Calculated properties

r2SCAN+SOC gives the neutral V_{Se} defect (site 3 of 4) in Bi4InSe7 [#164] (36-atom supercell, referenced to the pure elements) (remark: doubtful: it includes the strain energy of another functional's geometry) a formation energy of 1.40 eV.
PET-OMAD-S (machine-learned potential) predicts that a neutral As vacancy in Pd8As2P [P-1] (33-atom cell, from the pure elements) has a formation energy of 1.81 eV.
mBEEF predicts that the neutral V_{Rb} defect in Cu2RbCs3P2 [#6] (32-atom supercell, referenced to the pure elements) (remark: doubtful: it includes the strain energy of another functional's geometry) has a formation energy of 0.60 eV.
HSE06 gives the neutral Mo_{Pt} defect in NiPtMo6 [#123] (32-atom supercell, referenced to the pure elements) (remark: doubtful: it includes the strain energy of another functional's geometry) a formation energy of 2.58 eV.